Crystal & Space group & System & Theory & Remark & Result \\
\hline
fluorine-terminated (101) surface of α-cristobalite SiO2 with 4.9 F atoms/nm² & - & N atom (in C6H18N3Zr; bonded to 2 C and Zr, and to Si of the surface) of reacted Zr(NMe2)4 (split into C6H18FN3Zr (with F from the slab, on O and Si) and C2H6N (on Si)), coverage 0.61 per nm² & r2SCAN+rVV10 & other products may be lower & bond distance R(N–C) 1.47 angstrom; bond distance R(N–Zr) 2.23 angstrom; nitrogen–silicon bond distance to the surface 1.92 angstrom; height above the topmost non-hydrogen atom of the adsorbate-free surface 0.5 angstrom \\
Ru(cyclo[CH2CHCHCHCHCH])(CO)3 adsorbed on Al/Ru-terminated RuAl(110) & - & - & optB88-vdW//rev-vdW-DF2 & the same calculation in rev-vdW-DF2 missed its lab check; a ligand is bound by another atom than usual & formation energy w.r.t. Ru(s) + CH4(g) + H2O(g) + H2(g) 8.53 eV \\
the gas-phase dissociative ionization e⁻ + PtHMe(cod) → PtH(cod) + CH3⁺ + 2 e⁻ & - & cod: 1,5-cyclooctadiene & ωB97M-V//ωB97X-D3(BJ) & not checked against measurements & thermochemical threshold at 0 K 12.82 eV \\
β-Si3N4(0001) with F and NH coverages of 6.0 and 6.0 nm⁻² & - & etch step (*N)SiF3 + H(g) → *NH + SiF3(g) (H• breaking the last Si-N back bond, from the N side; once the site has reacted with 2 HF), 1.50 nm² cell & r2SCAN+rVV10 & one edge is a state of the slab's back & theoretical thin-slab energy gap before the reaction step, taking surface states into account 4.62 eV; theoretical post-step slab gap (thin slab, incl. surface states, free of gaseous products) 4.60 eV \\
ZnSe (F-43m) with P on 1.56% of the Se sites (3.4×10²⁰ cm⁻³) & - & periodic array of neutral dopants, at the undoped r2SCAN lattice, no spin-orbit coupling & TASK on r2SCAN geometries & not checked against measurements & free holes per dopant 1 \\
AlSc & Pm-3m & La_Al center & RPBE on r2SCAN geometries & not checked against measurements; may not be converged with the cell's size & solution energy of La relative to bulk La and bulk Al 2.57 eV \\
monoclinic HfO2 & P21/c & W_Hf–Si_Hf pair, net spin 1 μB at charge +1 and 2 μB at charge 0, in a metastable form at charge +1 & DD-r2SCAN & the carrier changes its orbital on the way; the host also self-traps holes; from an extrapolated curve; such barriers missed their lab check, and real ones can be far lower & height of the crossing point above the initial-state minimum in the configuration coordinate diagram, hole capture at q = 0 1.87 eV \\
polar orthorhombic (Pca21) Hf0.5Zr0.5O2 with Ce on 12.5% of the cation sites & - & (001) film at -2% biaxial strain, one quasi-random Hf14Zr14Ce4O64 cell, uniform polarization reversal with the polar and spacer layers swapping roles & r2SCAN+rVV10 & - & volume per cation site at the transition state 33.54 Å³; theoretical band gap E_g (at the transition state) 2.5 eV \\
amorphous In-Ga-Zn oxide (In:Ga:Zn = 1:2:1) & - & In atom (bonded to 6 O; 2.94 Å from the defect) at an O vacancy (charge 0; the missing O was bonded to 1 In and 2 Ga; nearest metals Ga at 1.5 Å, Ga at 1.8 Å, In at 2.9 Å, In at 2.9 Å and Zn at 3.2 Å) & r2SCAN & such values missed their lab check, which had only other elements; a learned potential made the glass & ¹¹⁵In quadrupole coupling C_Q (eQV_zz/h) 204 MHz; quadrupole asymmetry parameter η 0.78 \\
2×1 reconstruction of clean Si0.75Ge0.25(001) & - & band of the antisymmetric As-H stretch of AsH2 bonded to Si (one mode per cell) at the reacting site after the step AsH3(g) → AsH2* + H* (at the two atoms of one dimer (bare Si and bare Si)), 2.4 nm² cell & r2SCAN+rVV10 & not checked against measurements; the product may have lower forms & IR intensity per cell with the field normal to the surface 3.3 km/mol \\
monoclinic ZrO2 & P21/c & As on O's site, on the O site with 4 Zr neighbours at a mean 2.21 Å, net spin 0 μB at charge +5 and 1 μB at charge +4, in a metastable form at charge +5 & HSE06 & it has rearranged away from the named sites; one charge is never the lowest (negative U); an unsure charge correction; one vibration describes it poorly; such values missed their lab check & HR factor, q = +5, starting at the q = +4 geometry 56; effective phonon frequency ħΩ for charge state +5 in the +5/+4 configuration coordinate diagram 26 meV; HR factor, q = +4, starting at the q = +5 geometry 100; effective phonon frequency ħΩ for charge state +4 in the +5/+4 configuration coordinate diagram 24 meV \\
amorphous 1:4:1 indium-gallium-zinc oxide & - & Ga atom (bonded to 4 O; 3.63 Å from the defect) at an O vacancy (charge 0; the missing O was bonded to 3 Ga; nearest metals Ga at 1.5 Å, Ga at 1.7 Å, Ga at 2.5 Å, Ga at 3.3 Å and Ga at 3.5 Å) & r2SCAN & not checked against measurements; a learned potential made the glass; with the core hole its sign may differ & Ga 1s XPS binding energy shift (initial-state approximation) referenced to the mean of all Ga sites in the defect-free film 0.43 eV; initial-state Ga 1s core-level binding energy shift relative to the same atom in the defect-free structure -0.02 eV \\
bare Ti(0001) & - & C atom (in C6H12NSi2; bonded to 3 H and Si; C-Si 1.86 Å) of reacted SiMe3(NHSiMe3) (split into C6H12NSi2 (on Ti) and 7 × H (on Ti)), coverage 0.84 per nm² & r2SCAN on r2SCAN+rVV10 geometries & other products may be lower & ground-state partial charge on C from Bader analysis -0.74 e \\
wurtzite AlN & P63mc & Y on Al's site next to interstitial H, charge +1, atom: Al with 4 N at 1.85 to 1.98 Å, 2.1 Å from the defect & PBEsol ΔSCF on r2SCAN geometries & such values missed their lab check, which had only other elements & Al 2p BE shift vs. pristine crystal 0.81 eV \\
HfO4Zr & Pc & La_Zr–La_Hf pair, an ordered alloy, in its lowest form at each charge & DD-r2SCAN & not checked against measurements & lowest principal value of the force dipole tensor at defect charge q = 0 (positive when it dilates the crystal) 32.3 eV; median of the three elastic dipole tensor eigenvalues for the defect with charge 0 (positive when the crystal tends to expand) 41.8 eV; largest principal value of the elastic dipole tensor in charge state 0 (positive for lattice expansion) 49.5 eV \\
the reactant complex of the gas-phase ligand exchange RhHCl2 + AlH3 → RhH2Cl + AlH2Cl & - & triplet & ωB97M-V//ωB97X-D3(BJ) & not checked against measurements & ΔH_298 with respect to the isolated reactants -90.7 kJ/mol \\
diamond cubic Si & Fd-3m & Sb on Si's site next to a vacancy of Si, in its lowest form at each charge & HSE06 & the spin is unsure; a charge isn't stable at this strain & formation energy relative to the unstrained crystal at -2% biaxial strain in the (001) plane, most stable orientation, defect charge -1, Fermi energy at the valence band edge -350 meV; formation energy relative to the unstrained crystal at +2% biaxial strain in the (001) plane, most stable orientation, defect charge -1, Fermi energy at the valence band edge -43 meV \\
intermediate in the aqueous cleavage of the Ge-Ge bond of GeH3-GeH3 (a cluster model of germanium) by water (helped by NH3) & - & 3 further explicit waters, etchant at 1 mol/L, direct path with no adduct; at this point: with the bond broken and a new group on the center & ωB97M-V/SMD//B3LYP-D4 & - & intrinsic atomic orbital (IAO) charge on the Ge center 0.81 e; IAO charge on the leaving Ge -0.39 e; Ge-O Wiberg bond order (new bond) 0.71 \\
gas-phase dissociative ionization e⁻ + W(CO)4(NCMe) → W(CO)4⁺ + MeCN + 2 e⁻ & - & NCMe: acetonitrile & r2SCAN-D4//ωB97X-D3(BJ) & not checked against measurements & thermochemical threshold at 0 K 10.08 eV \\
gaseous Cu(nacnac)(CNMe) & - & name: (N,N'-dimethyl-2,4-pentanediiminato)(methyl isocyanide)copper & G0W0@ωB97X-D3(BJ)//ωB97X-D3(BJ) & not checked against measurements & ionisation energy of occupied level 25, counted from the highest, degenerate levels grouped 17.6 eV; ionisation energy of occupied level 26, counted from the highest, degenerate levels grouped 18.9 eV; ionisation energy of occupied level 27, counted from the highest, degenerate levels grouped 20.4 eV; ionisation energy of occupied level 28, counted from the highest, degenerate levels grouped 21.4 eV; ionisation energy of occupied level 29, counted from the highest, degenerate levels grouped 21.9 eV; ionisation energy of occupied level 30, counted from the highest, degenerate levels grouped 23.0 eV \\
4H-SiC & P63mc & Cl on C's site next to P on Si's site, in its lowest form at each charge & DD-r2SCAN & not checked against measurements & (+/0) charge transition level above the VBM 2.67 eV; pressure derivative of the (+1/0) level position above the valence-band maximum 6 meV/GPa; pressure coefficient of the (+1/0) transition level relative to the conduction band, as depth below the CBM -3 meV/GPa \\
elementary step IrCl(CO)3* → Ir(CO)3* + Cl* on IrAl(110) (Al/Ir termination, C2H5 precoverage 3.9 nm⁻²) & - & 1.02 nm² cell & RPBE//rev-vdW-DF2 & the saddle has no imaginary mode on a rigid slab & E_TS − E_IS, with the adsorbed reactant as initial state 0.22 eV \\
amorphous La2Si2O7 & - & reaction La-O + CH3OH → La-OCH3 + H-O of one molecule with one La-O bond, at one 2.74 Å bond picked as typical, with the attacked La bonded to 7 O, and the leaving O to 4 La at angles of 94°, 105° and 133° to the bond, at the transition state & r2SCAN+rVV10 & a learned potential made the glass; other bonds change too & Bader charge on the attacked La atom 2.19 e; q_Bader(leaving O) -1.33 e; Bader charge of the oxygen from the molecule -1.28 e; Bader charge of the transferred hydrogen 0.67 e \\
Mg adatom on W(100) & - & - & RPBE & the same calculation in r2SCAN+rVV10 missed its lab check on metal adatoms & adsorption energy relative to the free atom (negative = bound) -1.971 eV \\
Cu & Fm-3m & cobalt impurity atom on the (100) facet, unreconstructed, with the step along [011], on the vicinal (9 -1 1) surface with terraces 11.4 Å wide, one Co per 7.6 Å of step, with Co as an adatom on the terrace & LDA on rescaled PBEsol geometries & - & local magnetic moment on Co 1.7 μB \\
silyl-transfer reaction MoO2Br2 + Si2Cl6 → MoO2(SiCl3)Br + SiBrCl3 in the gas phase & - & - & ωB97X-D3(BJ) & a species has a lower, rearranged form & change in entropy from reactants to products at 298 K and 1 bar 15.7 J/(mol K); ΔZPE_rxn -0.9 kJ/mol \\
amorphous 2:3:1 indium-gallium-zinc oxide & - & In atom (bonded to 4 O and 1 H; to 5 O without the defect; 1.96 Å from the defect) at interstitial H (charge -1; as H on metal; nearest metals Ga at 1.6 Å, In at 2.0 Å, Zn at 3.0 Å, Ga at 3.1 Å and In at 3.5 Å) & r2SCAN & not checked against measurements; a learned potential made the glass; usually not the lowest form at this charge; includes a lasting rearrangement of the glass; without the cell's charged background, about 0.2 eV higher per unit of positive charge; with the core hole its sign may differ & In 1s XPS binding energy shift (initial-state approximation) referenced to the mean of all In sites in the defect-free film -0.04 eV; initial-state In 1s core-level binding energy shift relative to the same atom in the defect-free structure 0.04 eV \\
Ge & Fd-3m & carbon interstitial at the Lomer edge dislocation, Burgers vector 1/2⟨110⟩, line along ⟨110⟩, glide plane (001), core structure: 5/7 ring, one defect per 16.1 Å of line & dielectric-dependent r2SCAN hybrid on r2SCAN geometries & the same calculation in r2SCAN missed its lab check in Si; may be much too strong, as the cell's other dislocations add to the shear; an electronic state is unsure; the crystal between the cell's cores is strongly sheared & dislocation binding energy (positive = attractive), E_F at 12% of the gap above the VBM, charge 0 at the core and +1 in the bulk 1.48 eV \\
AlI3 adsorbed on Al/Rh-terminated RhAl(110) precovered with 3.0 PF3 per nm² & - & 1.01 nm² cell & rev-vdW-DF2 & a bond is so stretched that an adsorbate may be little more than its pieces; an adsorbed state may be short-lived; it may split as it lands & shortest Al-Rh distance (adsorbate Al, surface Rh) 2.41 angstrom; d_min(Al_ads-Al_surf) 2.85 angstrom; shortest I-Rh distance (adsorbate I, surface Rh) 2.79 angstrom; shortest I-Al distance (adsorbate I, surface Al) 2.84 angstrom; d_Al–I of the adsorbed species 2.50 angstrom \\
one Cr adatom at the triangular-microfaceted B step of the Rh(111) surface & - & - & transition-state theory on PBEsol & the same calculation in r2SCAN+rVV10 missed its lab check on barriers; the search for paths was incomplete; a saddle lies slightly off the traced path & jump rate per path over the step edge to the lower terrace at 25 °C 1200 s⁻¹; jump rate per path over the step edge to the lower terrace at 100 °C 85000 s⁻¹; jump rate per path over the step edge to the lower terrace at 250 °C 1.1e+07 s⁻¹; jump rate per path over the step edge to the lower terrace at 400 °C 1.6e+08 s⁻¹ \\
180°-rotated CdI2 homobilayer with a top-layer shift of 5/12 of the long cell diagonal, measured from AbC CbA stacking & - & sites lettered from the bottom, anions in capitals, AbC AcB is at 1/3 & r2SCAN+rVV10 & not checked against measurements & energy referenced to the AbC AcB stacking order 9.09 meV per unit cell; d_int (distance between the layers' facing atomic planes) 3.570 angstrom; ΔV (top vacuum − bottom vacuum) 1.9 mV \\
InAlP2:Cd (P-4m2, 12.5% of Al sites, [Cd] = 1.4×10²¹ cm⁻³) & - & ordered alloy, periodic array of neutral dopants, at the undoped r2SCAN lattice, no spin-orbit coupling & r2SCAN & not checked against measurements; the band is ill-defined at some k-points & hole Fermi energy measured down from the top of the valence band 0.218 eV; depth of the Fermi level below the CBM 2.128 eV \\